1. h-boron nitride, (Mg_B + N_B) complex, at the measured lattice, charge 0, spin 1/2, about C1 symmetry, nucleus: N with 1 N at 1.31 Å, 1 B at 1.44 Å and 1 Mg at 1.94 Å, 1.31 Å from the atom with the most spin: DD-PBE0 on HSE06 geometries (remark: the sign means little, as η is near 1) quadrupolar coupling constant C_Q for nitrogen-14 5.15 MHz